In diffusion in Cu (bulk) by RPBE (remark: the same calculation in r2SCAN missed its lab check) -> energy of the substitutional In above the most stable state of In there 0.00 eV, energy of the pair of substitutional In and a vacancy on Cu sites above the most stable state of In there 0.75 eV
low-density non-crystalline InGaZnO4 (mass density 5.24 g/cm³), H atom (of a hydroxyl; nearest O at 0.963 and 3.34 Å; its O has Zn at 2.00 Å (which has 3 O), In at 2.14 Å (5 O)) at interstitial H (charge -1; as a hydroxyl; nearest metals Zn at 2.6 Å, In at 2.7 Å, Ga at 3.4 Å, Ga at 3.5 Å and Zn at 3.6 Å) by r²SCAN (remark: such values missed their lab check, which had only other elements; a learned potential made the glass; metals trap two of the electrons, and in HSE06 such forms are almost never as stable as charge +1; includes a lasting rearrangement of the glass) -> quadrupole coupling C_Q of ²H 0.313 MHz, field-gradient asymmetry η 0.04
α-Al2O3 [R-3c], pair made of a Zr dopant on an Al site and a Zr dopant on an Al site (ZrAl–ZrAl), charge -1, spin 1/2, about Ci symmetry, nucleus: Al with 6 O at 1.83 to 2.11 Å, 2.77 Å from the atom with the most spin, mean of 2 alike by r²SCAN on HSE06 geometries (remark: the isotropic part lacks core polarization) -> isotropic ²⁷Al hyperfine coupling a 5.63 MHz, axial ²⁷Al hyperfine coupling b (A∥ = a + 2b) 0.71 MHz
Ru(10-10) with 9.8 O per nm² on its terrace, etch step *RuO + *O → RuO2(g) (the Ru is an adatom, and takes O from the terrace), 0.92 nm² cell by rev-vdW-DF2//r²SCAN+rVV10 (remark: not checked against measurements; a structure isn't fully relaxed; another form of the site takes a further ligand with no barrier; its electronic state is in doubt; r2SCAN+rVV10's magnetism here may be an artefact; the open-shell product is less sure) -> overall barrier (largest rise from any state to a later one, desorption included) 2.66 eV
LiF (100), ligand transfer F* + TaCl5 → Cl* + TaFCl4, which hands Cl to a top Li atom (originally bonded to 5 F), 1.18 nm² supercell by HSE06-D3(BJ)//r²SCAN+rVV10 (remark: r2SCAN+rVV10 missed its lab check on barriers; a higher saddle may lie on the way; a lower path may exist; the saddle may be that of another motion) -> activation barrier (from the adsorbed state) 0.86 eV, transition-state energy (relative to the separated reactants) -0.89 eV, reverse barrier (from the adsorbed products) 0.69 eV, overall barrier (largest rise from any state to a later one, desorption included) 1.65 eV
Mo2N [I41/amd], Re dopant on a Mo site (ReMo) by optB86b-vdW on r²SCAN geometries (remark: not checked against measurements; the host's order may not be its lowest; the perfect host can distort, which makes this less sure; may not be converged with the cell's size) -> solution energy (against bulk Re and bulk Mo) 0.68 eV
Si dangling bond with mixed back-bonding (two O, one Si) near SiO2-covered Si(111), 1.4 Å into the amorphous SiO2 from interface 1, total charge 0, reaction: Si• + H2 → Si-H + H by LC-ωPBE (remark: one path at one site in one model; an end point may not be fully relaxed; the same calculation in HSE06 missed its lab check) -> reaction energy from separated reactants to separated products 0.61 eV
SiO2 on InGaZnO4 (both amorphous, model 2), O atom (bonded to 1 Si at 1.64 Å, 1 In at 2.11 Å and 1 Zn at 2.18 Å; 2.9 Å from the defect's centre; 0.4 Å into the amorphous InGaZnO4 from the interface) at N on O's site with added H (charge 0; 0.6 Å into the amorphous InGaZnO4 from the interface) in a stack by HSE06 ΔSCF (remark: atoms' shifts narrowly missed their lab check; one small model of the interface) -> core-level O 1s binding-energy shift (relative to the mean line inside the amorphous InGaZnO4 without the defect) 0.71 eV
HBr-modified Si(100) (3.4 HBr nm⁻² added to the bare p(2×2) buckled-dimer surface), recoil ejection of H from the surface, hydrogen at a depth of 0.62 Å from the slab's highest atom, attached through 1 H–Si bond, recoiling perpendicularly outward, 0 K, 1.18 nm² cell by RPBE on r²SCAN geometries (remark: the same calculation in r2SCAN missed its lab check on differences between elements' cohesive energies) -> frozen-atom removal energy (to take neutral H far away with every atom frozen) 3.35 eV
Ta2C [P-3m1], Zn impurity, element-rich limits at μi = μi(pure element) or where a vacancy formation energy reaches zero, other compounds neglected by RPBE on r²SCAN geometries (remark: the same calculation in r2SCAN missed its lab check) -> equilibrium activation energy of diffusion by Ta vacancies, from its most stable site (Ta-rich) 7.85 eV, equilibrium activation energy of diffusion by Ta vacancies, from its most stable site (C-rich) 6.86 eV
zinc-blende GeSi [F-43m], Hf on Si's site, ordered model, neutral by PBEsol (partly with r²SCAN force constants) + T-matrix (remark: not checked against measurements; from a small supercell, whose images affect the defect strongly; the real, disordered material conducts heat much less well) -> lowest resonant phonon-scattering frequency (sharp or broad, from the scattering phase shifts) 1.4 THz
solid C7H20BNOSi (SMILES [BH3-][N+]1([Si](C)(C)C)CCOCC1), 4 formula units per primitive cell of the P21/c molecular crystal by rev-vdW-DF2 -> mean B-N bond length 1.624 Å, mean Si-C bond length 1.872 Å, mean Si-N bond length 1.862 Å, shortest intermolecular B-H contact 2.58 Å, shortest intermolecular H-H contact 2.11 Å, shortest intermolecular O-H contact 2.42 Å